{"formula": "indium zinc oxide (amorphous, 5 In per 1 Zn)", "case": "O atom (bonded to 3 In and 1 Zn; 3.99 Å from the defect) at an O vacancy (charge 0; the missing O was bonded to 3 In; nearest metals In at 1.8 Å, In at 1.9 Å, In at 2.4 Å, Zn at 3.0 Å and In at 3.8 Å)", "xc": "LAK on r2SCAN geometries", "remark": "such values missed their lab check; a learned potential made the glass", "oxygen-17 quadrupolar coupling C_Q [MHz]": 1.34}
{"formula": "NiCp adsorbed on Si-terminated NiSi2(111) precovered with 15.6 Ni per nm²", "case": "1.15 nm² cell", "xc": "optB88-vdW//rev-vdW-DF2", "remark": "the same calculation in rev-vdW-DF2 missed its lab check on clean surfaces", "energy of formation from Ni(s), CH4(g) and H2(g) [eV]": 4.71}
{"formula": "monoclinic hafnium oxide", "case": "Sn at the Hf position neighboring Cu in an interstitial position, charge 0, spin 1/2, about C1 symmetry", "xc": "hybrid DFT (HSE06)", "remark": "this charge is never the stable one", "total spin-up minus spin-down population of the Cu atoms [electrons]": 0.09, "total spin-up minus spin-down population of the Hf atoms [electrons]": 0.06, "total spin-up minus spin-down population of the O atoms [electrons]": 0.50, "total spin-up minus spin-down population of the Sn atoms [electrons]": 0.35}
{"formula": "indium gallium oxide (amorphous, 1 In per 1 Ga)", "case": "O atom (bonded to 3 In; to 4 In without the defect; 2.40 Å from the defect) at an O vacancy holding one H (charge +1; as H on metal; the missing O was bonded to 3 In and 1 Ga; nearest metals In at 2.5 Å, In at 2.5 Å, In at 2.7 Å, Ga at 2.7 Å and In at 3.0 Å)", "xc": "DFT (r2SCAN)", "remark": "such values missed their lab check; a learned potential made the glass; includes a lasting rearrangement of the glass", "oxygen-17 quadrupolar coupling C_Q [MHz]": 4.48, "asymmetry parameter of the nuclear quadrupole interaction": 0.52}